Within WC, Ga3Al2InPAs5 (space group Cm, monoclinic) is found to have an energy of mixing ΔE_mix (reference states: InAl5PAs5 and InGa5PAs5, both in space group Cm) of 1.400 meV/atom.